DFT results

Crystal  Symmetry  Case  Functional  Result
LaSc₂NO₂  P-3m1  -  WC  near-Fermi-level density of states (DOS, window half-width ≈ 0.2 eV) 0.220 states/eV per atom
WPt₂SSe₅  P3m1  -  rVV10  near-Fermi-level density of states (DOS, window half-width ≈ 0.2 eV) 0.194 states/eV per atom; Voigt–Reuss–Hill shear modulus 26.27 GPa; VRH-averaged elastic modulus E 66.25 GPa; stiffness matrix element C11 137.2 GPa; stiffness matrix element C12 41.18 GPa; stiffness matrix element C13 27.87 GPa
Ta5Mo2  I4/mmm  -  OFR2  near-Fermi-level density of states (DOS, window half-width ≈ 0.2 eV) 1.010 states/eV per atom
LaYPt₂  Amm2  +1.6% biaxial strain parallel to (001)  optB88-vdW  near-Fermi-level density of states (DOS, window half-width ≈ 0.2 eV) 0.664 states/eV per atom; average Fermi velocity 4.889 10⁵ m/s; energy relative to the unstrained structure 5.147 meV per atom; average in-plane normal stress (+ tensile, − compressive) 2.125 GPa
Ag2MnPbTe4  I-42m  -  PBEsol+SOC  near-Fermi-level density of states (DOS, window half-width ≈ 0.2 eV) 0.416 states/eV per atom; largest on-site spin moment 3.913 μB; max. abs. orbital moment on a single atom 0.044 μB
HfZr₂NbN₄  Pmmm  -  GGA-PBEsol  near-Fermi-level density of states (DOS, window half-width ≈ 0.2 eV) 0.324 states/eV per atom; Voigt–Reuss–Hill shear modulus 166.3 GPa; VRH-averaged elastic modulus E 417.6 GPa; polycrystalline Poisson's ratio ν (Hill average) 0.256; longitudinal sound velocity vl (polycrystalline) 7.378 km s⁻¹; vt (polycrystal) 4.227 km s⁻¹
Ca₂Sn₂GeP  P4mm  -  r²SCAN  near-Fermi-level density of states (DOS, window half-width ≈ 0.2 eV) 0.360 states/eV per atom; Drude plasma energy ħω_p averaged over directions 3.561 eV; Drude ħω_p (ab-plane component) 4.048 eV; unscreened plasma frequency along c 2.293 eV; bulk resistivity × MFP, directional mean 25.35 10⁻¹⁶ Ω m²; ρλ figure of merit for basal-plane transport 19.83 10⁻¹⁶ Ω m²
C15 NbCr₂  Fd-3m  -  SG4  near-Fermi-level density of states (DOS, window half-width ≈ 0.2 eV) 1.153 states/eV per atom